{"formula": "palmierite-type O8Sr3V2", "xc": "DFT-r2SCAN", "bulk elastic modulus [GPa]": 91}
{"formula": "Ce2FeN6Re", "sg": "P21/c", "xc": "DFT-r2SCAN", "bulk elastic modulus [GPa]": 191}
{"formula": "InPb2Pt2", "sg": "P63/mmc", "xc": "DFT-r2SCAN", "bulk elastic modulus [GPa]": 94}
{"formula": "TaOs3", "sg": "Pm-3m", "xc": "DFT-r2SCAN", "bulk elastic modulus [GPa]": 358}